Calculated properties

orthorhombic AlTi4N2 (Cmcm) | phonons alone in r2SCAN, at 300 K | electron mean free path λ at 300 K (r2SCAN, with any SOC correction): 4.9 nm | intrinsic (phonon-limited) resistivity ρ at 300 K: 38.80 μΩ cm
tetragonal Mo3Ta5 (P4/mmm) | the Boltzmann equation for a metal (on r2SCAN's electron-phonon coupling, with PBEsol's spin-orbit correction) | electron mean free path λ at 300 K (r2SCAN, with any SOC correction): 7.1 nm | phonon-limited electrical resistivity at 300 K (r2SCAN, including any spin-orbit correction): 12.27 μΩ cm | r2SCAN square-wire resistivity ρ (w = 8 nm, T = 300 K, any SOC correction included): 17.9 μΩ cm | Drude relaxation time at 300 K (r2SCAN, with any spin-orbit correction): 9.6 fs | ratio of the largest to the smallest principal resistivity: 2.04 | minimum eigenvalue of the electron-phonon resistivity tensor ρe-ph at 300 K: 10.19 μΩ cm
hexagonal Pd2BiTe2 (P6_3/mmc) | the Boltzmann equation for a metal (on r2SCAN's electron-phonon coupling, with PBEsol's spin-orbit correction) | electron mean free path λ at 300 K (r2SCAN, with any SOC correction): 4.7 nm | phonon-limited electrical resistivity at 300 K (r2SCAN, including any spin-orbit correction): 40.82 μΩ cm | r2SCAN square-wire resistivity ρ (w = 8 nm, T = 300 K, any SOC correction included): 51.9 μΩ cm | Drude relaxation time at 300 K (r2SCAN, with any spin-orbit correction): 7.9 fs | ratio of the largest to the smallest principal resistivity: 1.72 | minimum eigenvalue of the electron-phonon resistivity tensor ρe-ph at 300 K: 35.14 μΩ cm
cubic Hf4C3N (Pm-3m) | the Boltzmann equation for a metal (on r2SCAN's electron-phonon coupling, with PBEsol's spin-orbit correction) | electron mean free path λ at 300 K (r2SCAN, with any SOC correction): 12.0 nm | intrinsic (phonon-limited) resistivity ρ at 300 K: 14.70 μΩ cm | r2SCAN square-wire resistivity ρ (w = 8 nm, T = 300 K, any SOC correction included): 27.2 μΩ cm | Drude relaxation time at 300 K (r2SCAN, with any spin-orbit correction): 13.3 fs | ratio of worst-direction to best-direction resistivity in r2SCAN, after any SOC correction: 1.00 | ρph(300 K) along the best-conducting direction (r2SCAN, SOC-corrected where applicable): 14.70 μΩ cm
monoclinic SnRh2Ba2 (C2/c) | the Boltzmann equation for a metal (on r2SCAN's electron-phonon coupling, with PBEsol's spin-orbit correction) | electron mean free path λ at 300 K (r2SCAN, with any SOC correction): 2.8 nm | intrinsic (phonon-limited) resistivity ρ at 300 K: 124.02 μΩ cm | r2SCAN square-wire resistivity ρ (w = 8 nm, T = 300 K, any SOC correction included): 125.9 μΩ cm | Drude relaxation time at 300 K (r2SCAN, with any spin-orbit correction): 6.6 fs | ratio of worst-direction to best-direction resistivity in r2SCAN, after any SOC correction: 3.04 | ρph(300 K) along the best-conducting direction (r2SCAN, SOC-corrected where applicable): 72.46 μΩ cm
Mn5Si3-type Ti5Si3 | phonons alone in r2SCAN, at 300 K | electron mean free path λ at 300 K (r2SCAN, with any SOC correction): 4.8 nm | intrinsic (phonon-limited) resistivity ρ at 300 K: 46.49 μΩ cm; vs measured: resistivity 55 μΩ cm (D8_8, Mn5Si3 type)
tetragonal Mo2Si (I4/mcm) | phonons alone in r2SCAN, at 300 K | electron mean free path λ at 300 K (r2SCAN, with any SOC correction): 3.1 nm | intrinsic (phonon-limited) resistivity ρ at 300 K: 35.50 μΩ cm
B33 NiHf (Cmcm) | the Boltzmann equation for a metal (on r2SCAN's electron-phonon coupling, with PBEsol's spin-orbit correction) | electron mean free path λ at 300 K (r2SCAN, with any SOC correction): 5.8 nm | phonon-limited electrical resistivity at 300 K (r2SCAN, including any spin-orbit correction): 29.09 μΩ cm | r2SCAN square-wire resistivity ρ (w = 8 nm, T = 300 K, any SOC correction included): 32.9 μΩ cm | Drude relaxation time at 300 K (r2SCAN, with any spin-orbit correction): 12.0 fs | ratio of worst-direction to best-direction resistivity in r2SCAN, after any SOC correction: 1.50 | ρph(300 K) along the best-conducting direction (r2SCAN, SOC-corrected where applicable): 23.08 μΩ cm
tetragonal AlZr3 (I4/mmm) | phonons alone in r2SCAN, at 300 K | electron mean free path λ at 300 K (r2SCAN, with any SOC correction): 2.7 nm | phonon-limited electrical resistivity at 300 K (r2SCAN, including any spin-orbit correction): 52.38 μΩ cm
tetragonal RuCoNdSi2 (I-4m2) | phonons alone in r2SCAN, at 300 K | electron mean free path λ at 300 K (r2SCAN, with any SOC correction): 10.1 nm | phonon-limited electrical resistivity at 300 K (r2SCAN, including any spin-orbit correction): 14.64 μΩ cm
rhombohedral Sn4KSe8 (R-3m) | the Boltzmann equation for a metal (on r2SCAN's electron-phonon coupling, with PBEsol's spin-orbit correction) | electron mean free path λ at 300 K (r2SCAN, with any SOC correction): 2.9 nm | phonon-limited electrical resistivity at 300 K (r2SCAN, including any spin-orbit correction): 189.27 μΩ cm | r2SCAN square-wire resistivity ρ (w = 8 nm, T = 300 K, any SOC correction included): 152.6 μΩ cm | Drude relaxation time at 300 K (r2SCAN, with any spin-orbit correction): 5.8 fs | ratio of worst-direction to best-direction resistivity in r2SCAN, after any SOC correction: 58.50 | ρph(300 K) along the best-conducting direction (r2SCAN, SOC-corrected where applicable): 127.26 μΩ cm
orthorhombic Th2Ge3Sb (Cmmm) | the Boltzmann equation for a metal (on r2SCAN's electron-phonon coupling, with PBEsol's spin-orbit correction) | electron mean free path λ at 300 K (r2SCAN, with any SOC correction): 8.4 nm | phonon-limited electrical resistivity at 300 K (r2SCAN, including any spin-orbit correction): 28.74 μΩ cm | r2SCAN square-wire resistivity ρ (w = 8 nm, T = 300 K, any SOC correction included): 39.8 μΩ cm | Drude relaxation time at 300 K (r2SCAN, with any spin-orbit correction): 12.0 fs | ratio of the largest to the smallest principal resistivity: 3.09 | minimum eigenvalue of the electron-phonon resistivity tensor ρe-ph at 300 K: 21.84 μΩ cm
orthorhombic AuSr2 (Pnnm) | the Boltzmann equation for a metal (on r2SCAN's electron-phonon coupling, with PBEsol's spin-orbit correction) | electron mean free path λ at 300 K (r2SCAN, with any SOC correction): 11.7 nm | intrinsic (phonon-limited) resistivity ρ at 300 K: 25.58 μΩ cm | r2SCAN square-wire resistivity ρ (w = 8 nm, T = 300 K, any SOC correction included): 55.9 μΩ cm | Drude relaxation time at 300 K (r2SCAN, with any spin-orbit correction): 22.1 fs | ratio of worst-direction to best-direction resistivity in r2SCAN, after any SOC correction: 1.61 | ρph(300 K) along the best-conducting direction (r2SCAN, SOC-corrected where applicable): 21.96 μΩ cm
orthorhombic Ti3C (Immm) | phonons alone in r2SCAN, at 300 K | electron mean free path λ at 300 K (r2SCAN, with any SOC correction): 2.3 nm | intrinsic (phonon-limited) resistivity ρ at 300 K: 59.85 μΩ cm
tetragonal Cu2RuY3 (P4/mmm) | phonons alone in r2SCAN, at 300 K | electron mean free path λ at 300 K (r2SCAN, with any SOC correction): 7.5 nm | phonon-limited electrical resistivity at 300 K (r2SCAN, including any spin-orbit correction): 18.72 μΩ cm
rocksalt ScAs | phonons alone in r2SCAN, at 300 K | electron mean free path λ at 300 K (r2SCAN, with any SOC correction): 29.6 nm | phonon-limited electrical resistivity at 300 K (r2SCAN, including any spin-orbit correction): 18.33 μΩ cm
trigonal Sn4SbTe7 (P-3m1) | the Boltzmann equation for a metal (on r2SCAN's electron-phonon coupling, with PBEsol's spin-orbit correction) | electron mean free path λ at 300 K (r2SCAN, with any SOC correction): 2.4 nm | intrinsic (phonon-limited) resistivity ρ at 300 K: 166.37 μΩ cm | r2SCAN square-wire resistivity ρ (w = 8 nm, T = 300 K, any SOC correction included): 142.0 μΩ cm | Drude relaxation time at 300 K (r2SCAN, with any spin-orbit correction): 5.9 fs | ratio of worst-direction to best-direction resistivity in r2SCAN, after any SOC correction: 2.83 | ρph(300 K) along the best-conducting direction (r2SCAN, SOC-corrected where applicable): 130.53 μΩ cm
TaTe3 (Cmcm) | the Boltzmann equation for a metal (on r2SCAN's electron-phonon coupling, with PBEsol's spin-orbit correction) | electron mean free path λ at 300 K (r2SCAN, with any SOC correction): 4.8 nm | phonon-limited electrical resistivity at 300 K (r2SCAN, including any spin-orbit correction): 65.18 μΩ cm | r2SCAN square-wire resistivity ρ (w = 8 nm, T = 300 K, any SOC correction included): 39.2 μΩ cm | τ_Drude(300 K): 9.2 fs | ratio of worst-direction to best-direction resistivity in r2SCAN, after any SOC correction: 15.39 | ρph(300 K) along the best-conducting direction (r2SCAN, SOC-corrected where applicable): 30.75 μΩ cm
orthorhombic Ga2Sc5O2 (Imma) | phonons alone in r2SCAN, at 300 K | electron mean free path λ at 300 K (r2SCAN, with any SOC correction): 2.8 nm | intrinsic (phonon-limited) resistivity ρ at 300 K: 125.65 μΩ cm
tetragonal CuPdHf (I4mm) | the Boltzmann equation for a metal (on r2SCAN's electron-phonon coupling, with PBEsol's spin-orbit correction) | electron mean free path λ at 300 K (r2SCAN, with any SOC correction): 10.9 nm | intrinsic (phonon-limited) resistivity ρ at 300 K: 16.98 μΩ cm | r2SCAN square-wire resistivity ρ (w = 8 nm, T = 300 K, any SOC correction included): 29.2 μΩ cm | Drude relaxation time at 300 K (r2SCAN, with any spin-orbit correction): 14.9 fs | ratio of worst-direction to best-direction resistivity in r2SCAN, after any SOC correction: 1.13 | ρph(300 K) along the best-conducting direction (r2SCAN, SOC-corrected where applicable): 16.31 μΩ cm
monoclinic TaTi2C2 (C2/c) | the Boltzmann equation for a metal (on r2SCAN's electron-phonon coupling, with PBEsol's spin-orbit correction) | electron mean free path λ at 300 K (r2SCAN, with any SOC correction): 6.2 nm | intrinsic (phonon-limited) resistivity ρ at 300 K: 25.08 μΩ cm | r2SCAN square-wire resistivity ρ (w = 8 nm, T = 300 K, any SOC correction included): 38.5 μΩ cm | Drude relaxation time at 300 K (r2SCAN, with any spin-orbit correction): 13.1 fs | ratio of worst-direction to best-direction resistivity in r2SCAN, after any SOC correction: 1.99 | ρph(300 K) along the best-conducting direction (r2SCAN, SOC-corrected where applicable): 18.53 μΩ cm
cubic Ga4Rh4Ca3 (I-43m) | phonons alone in r2SCAN, at 300 K | electron mean free path λ at 300 K (r2SCAN, with any SOC correction): 7.6 nm | phonon-limited electrical resistivity at 300 K (r2SCAN, including any spin-orbit correction): 72.24 μΩ cm
Ti3WC4 (R-3m) | the Boltzmann equation for a metal (on r2SCAN's electron-phonon coupling, with PBEsol's spin-orbit correction) | electron mean free path λ at 300 K (r2SCAN, with any SOC correction): 5.7 nm | intrinsic (phonon-limited) resistivity ρ at 300 K: 35.86 μΩ cm | r2SCAN square-wire resistivity ρ (w = 8 nm, T = 300 K, any SOC correction included): 55.0 μΩ cm | Drude relaxation time at 300 K (r2SCAN, with any spin-orbit correction): 7.3 fs | ratio of worst-direction to best-direction resistivity in r2SCAN, after any SOC correction: 1.20 | ρph(300 K) along the best-conducting direction (r2SCAN, SOC-corrected where applicable): 31.84 μΩ cm
rhombohedral Hf4CN3 (R-3m) | the Boltzmann equation for a metal (on r2SCAN's electron-phonon coupling, with PBEsol's spin-orbit correction) | electron mean free path λ at 300 K (r2SCAN, with any SOC correction): 6.0 nm | intrinsic (phonon-limited) resistivity ρ at 300 K: 16.43 μΩ cm | r2SCAN square-wire resistivity ρ (w = 8 nm, T = 300 K, any SOC correction included): 25.4 μΩ cm | Drude relaxation time at 300 K (r2SCAN, with any spin-orbit correction): 5.5 fs | ratio of worst-direction to best-direction resistivity in r2SCAN, after any SOC correction: 1.30 | ρph(300 K) along the best-conducting direction (r2SCAN, SOC-corrected where applicable): 15.16 μΩ cm
tetragonal Re3Ta5 (P4/mmm) | the Boltzmann equation for a metal (on r2SCAN's electron-phonon coupling, with PBEsol's spin-orbit correction) | electron mean free path λ at 300 K (r2SCAN, with any SOC correction): 30.6 nm | phonon-limited electrical resistivity at 300 K (r2SCAN, including any spin-orbit correction): 5.23 μΩ cm | r2SCAN square-wire resistivity ρ (w = 8 nm, T = 300 K, any SOC correction included): 21.5 μΩ cm | τ_Drude(300 K): 36.9 fs | ratio of worst-direction to best-direction resistivity in r2SCAN, after any SOC correction: 1.84 | ρph(300 K) along the best-conducting direction (r2SCAN, SOC-corrected where applicable): 4.43 μΩ cm
monoclinic Nb2Zr2C3 (C2/m) | phonons alone in r2SCAN, at 300 K | electron mean free path λ at 300 K (r2SCAN, with any SOC correction): 9.4 nm | intrinsic (phonon-limited) resistivity ρ at 300 K: 20.34 μΩ cm
orthorhombic Y3As2S (Immm) | phonons alone in r2SCAN, at 300 K | electron mean free path λ at 300 K (r2SCAN, with any SOC correction): 13.3 nm | phonon-limited electrical resistivity at 300 K (r2SCAN, including any spin-orbit correction): 16.73 μΩ cm
InZr4N3 (P63/mmc) | phonons alone in r2SCAN, at 300 K | electron mean free path λ at 300 K (r2SCAN, with any SOC correction): 5.5 nm | intrinsic (phonon-limited) resistivity ρ at 300 K: 61.71 μΩ cm
Sr3Pd4As4 (Immm) | phonons alone in r2SCAN, at 300 K | electron mean free path λ at 300 K (r2SCAN, with any SOC correction): 2.7 nm | intrinsic (phonon-limited) resistivity ρ at 300 K: 84.21 μΩ cm
hexagonal AlTa2HfC2 (P6_3/mmc) | the Boltzmann equation for a metal (on r2SCAN's electron-phonon coupling, with PBEsol's spin-orbit correction) | electron mean free path λ at 300 K (r2SCAN, with any SOC correction): 10.1 nm | phonon-limited electrical resistivity at 300 K (r2SCAN, including any spin-orbit correction): 21.58 μΩ cm | r2SCAN square-wire resistivity ρ (w = 8 nm, T = 300 K, any SOC correction included): 28.8 μΩ cm | τ_Drude(300 K): 17.3 fs | ratio of worst-direction to best-direction resistivity in r2SCAN, after any SOC correction: 4.53 | ρph(300 K) along the best-conducting direction (r2SCAN, SOC-corrected where applicable): 15.98 μΩ cm
Ba5O4 (I4/m) | phonons alone in r2SCAN, at 300 K | electron mean free path λ at 300 K (r2SCAN, with any SOC correction): 5.1 nm | phonon-limited electrical resistivity at 300 K (r2SCAN, including any spin-orbit correction): 56.63 μΩ cm
monoclinic BiSnPt2Ba (P2_1/m) | the Boltzmann equation for a metal (on r2SCAN's electron-phonon coupling, with PBEsol's spin-orbit correction) | electron mean free path λ at 300 K (r2SCAN, with any SOC correction): 4.8 nm | phonon-limited electrical resistivity at 300 K (r2SCAN, including any spin-orbit correction): 67.61 μΩ cm | r2SCAN square-wire resistivity ρ (w = 8 nm, T = 300 K, any SOC correction included): 65.7 μΩ cm | Drude relaxation time at 300 K (r2SCAN, with any spin-orbit correction): 8.5 fs | ratio of the largest to the smallest principal resistivity: 2.99 | minimum eigenvalue of the electron-phonon resistivity tensor ρe-ph at 300 K: 46.81 μΩ cm